## Zn at the Σ19 (331)[1-10] symmetric tilt grain boundary in fcc Cu, substituting on the most open Cu site, one solute atom per 1.11 nm²
r²SCAN results
remark: this method missed its lab check
segregation energy from a substitutional site in bulk Cu (negative if bound): -0.07 eV

## Pd at the Cu(111)/TiN(111) coincidence interface with Ti-terminated TiN, most stable interstitial site that displaces no host atom, one solute atom per 0.66 nm², matched at 4:3 surface cells, rotated by 30°, TiN strained by -2.4% and -2.4%
r²SCAN results
remark: not checked against measurements; an idealized interface, with no sites tried inside the TiN
segregation energy from a substitutional site in bulk Cu (negative if bound): 1.21 eV

## S at the coincidence interface of Cu(111) with two sheets of 2H-MoS2, substituting on the most compressed Cu site, one solute atom per 1.04 nm², matched at 19:12 surface cells, rotated by 6.6°, MoS2 strained by -0.2% and -0.2%
r²SCAN+rVV10 results
remark: not checked against measurements; an idealized interface, with no sites tried inside the MoS2
segregation energy from a substitutional site in bulk Cu (negative if bound): 0.13 eV